According to r2SCAN, Mn3FeCo4As2 in I4/mmm, #139 has a density of 7.60 g/cm³, an energy above competing phases of 28 meV/atom, a cohesive energy of 4.16 eV/atom and a states at Fermi level of 0.35 per eV per atom.
At the r2SCAN level, TiSn3 in P4_2/mnm, #136 shows a density of 6.69 g/cm³, an energy above competing phases of 83 meV/atom and a states at Fermi level of 0.34 per eV per atom.
According to r2SCAN+rVV10, CsLiAl2Te2Se2 in C2/m, #12 has a density of 4.04 g/cm³, an energy above competing phases of 44 meV/atom and a cohesive energy of 3.62 eV/atom.
According to r2SCAN+U, SrV11As8O35 in P4, #75 has a density of 4.03 g/cm³ and an energy above competing phases of 36 meV/atom.
At the r2SCAN level, CsTi2W5Si14N28 in Pm, #6 shows a density of 4.86 g/cm³, an energy above competing phases of 33 meV/atom, a cohesive energy of 6.14 eV/atom and a states at Fermi level of 0.11 per eV per atom.
According to r2SCAN+rVV10, Tl4HfS4 in P21/c has a density of 7.22 g/cm³, an energy above competing phases of 76 meV/atom and a cohesive energy of 4.03 eV/atom.
According to r2SCAN, Ti2Fe3Al in P6_3/mmc, #194 has a density of 5.94 g/cm³, an energy above competing phases of -29 meV/atom, a cohesive energy of 4.80 eV/atom and a states at Fermi level of 0.44 per eV per atom.
According to r2SCAN, K3PO4 in Pnma has a density of 2.63 g/cm³, an energy above competing phases of -186 meV/atom and a cohesive energy of 4.56 eV/atom. Experimentally, K3PO4 (Pnma) has a density of 2.6 g/cm³ (298 K).
According to r2SCAN+rVV10, Ag2Cd3Al in P6_3/mmc, #194 has a density of 8.72 g/cm³, an energy above competing phases of 49 meV/atom, a cohesive energy of 2.36 eV/atom and a states at Fermi level of 0.24 per eV per atom.
According to r2SCAN, YZrAs2 in R-3m has a density of 6.16 g/cm³, an energy above competing phases of 26 meV/atom, a cohesive energy of 5.44 eV/atom and a states at Fermi level of 0.44 per eV per atom.
According to r2SCAN+rVV10, SrGeOSe2 in P212121 has a density of 4.38 g/cm³, an energy above competing phases of 50 meV/atom and a cohesive energy of 4.46 eV/atom. Experimentally, it has a density of 4.6 g/cm³ (orthorhombic, X-ray diffraction).
At the r2SCAN level, KB5C in P4mm, #99 shows a density of 2.49 g/cm³, an energy above competing phases of -57 meV/atom and a cohesive energy of 5.83 eV/atom.